crystal; symmetry; theory; elastic constant C13 [GPa]; elastic constant C33 [GPa]; elastic constant C44 [GPa]; Poisson's ratio (Hill average); longitudinal speed of sound in a polycrystal [km/s]; transverse speed of sound in a polycrystal [km/s]
ordered Al0.8Ga0.2N; R-3m; HSE06; 68.38; 689.9; 188.7; 0.184; 10.79; 6.708